With GGA-PBEsol, we obtain for TaCo2 (space group Fd-3m) a density of states within about 0.4 eV of the Fermi energy of 1.395 states/eV per atom, a near-EF spin polarization of -10.90 % and a maximum site-projected spin moment of 0.319 μ_B.
With r²SCAN, we obtain for Mn2Pd4SiGe (space group Amm2) (1 + 1 superlattice) a net magnetic moment μ of 1.08 μB/atom.